Computed values

HSE06 run on Sr2N2Cl (C2/c), (010) surface, 6.1 Å film (remark: doubtful: it includes the strain energy of another functional's geometry) finished: surface energy = 0.6 J/m2
r²SCAN run on hexagonal SrCuBi intermetallic (P63/mmc), (11-20) facet, 4.6 Å film finished: surface energy = 0.7 J/m2
LDA run on fcc RuH, (110) facet, 8.4 Å film (remark: doubtful: it includes the strain energy of another functional's geometry) finished: surface energy = 2.8 J/m2
PET-MAD-S 1.6 (machine-learned potential) run on cubic Ra2YMoO6 (radium yttrium molybdenum oxide) (Fm-3m), (110) facet, 11.9 Å film finished: surface energy = 1.3 J/m2
AM05 run on monoclinic Au3Ag8 intermetallic (C2/m), (100) facet, 13.1 Å film (remark: doubtful: it includes the strain energy of another functional's geometry) finished: surface energy = 1.3 J/m2
PBEsol run on monoclinic Ca5Pt2 intermetallic (C2/c), (001) facet, 7.5 Å film finished: surface energy = 0.8 J/m2
HSE06 run on Ag5Cu3 (I4mm), (100) surface, 7.9 Å film (remark: doubtful: it includes the strain energy of another functional's geometry) finished: surface energy = 1.0 J/m2
BLYP run on tetragonal perovskite SrCsCl3, (100) facet, 15.5 Å film finished: surface energy = 0.2 J/m2
r²SCAN run on orthorhombic V3Cr intermetallic (Immm), (010) facet, 6.2 Å film finished: surface energy = 2.9 J/m2
HISS run on monoclinic TiVO4 (titanium vanadium oxide) (P21/m), (010) facet, 11.0 Å film (remark: doubtful: it includes the strain energy of another functional's geometry) finished: surface energy = 0.6 J/m2
MEAM (force field) run on MnFe4 (Fmmm), (010) surface, 3.9 Å film finished: surface energy = 2.2 J/m2
HSE12s+SOC run on orthorhombic LaNi2Al5 intermetallic (Immm), (010) facet, 7.0 Å film (remark: doubtful: it includes the strain energy of another functional's geometry) finished: surface energy = 1.7 J/m2
r²SCAN run on MgTiAu4 (P4/mmm), (101) surface, 12.7 Å film finished: surface energy = 1.5 J/m2
r²SCAN run on cubic BaSnF6 (barium tin fluoride) (Fm-3m), (001) facet, 4.5 Å film finished: surface energy = 0.3 J/m2
r²SCAN run on tetragonal Ti3Ru2Au intermetallic (P4/mmm), (110) facet, 8.6 Å film finished: surface energy = 2.1 J/m2
r²SCAN+SOC run on tetragonal WPt4Cu3 intermetallic (I4/mmm), (100) facet, 9.7 Å film (remark: doubtful: it includes the strain energy of another functional's geometry) finished: surface energy = 2.3 J/m2